phosphoryl nitride (PON) [Cc] / hybrid DFT (HSE06) / computed least direct gap: 7.22 eV / density: 2.64 g/cm³ / energy above competing phases: -53 meV/atom
ScIBr₂ [C2/m] / hybrid DFT (HSE06) / computed least direct gap: 3.72 eV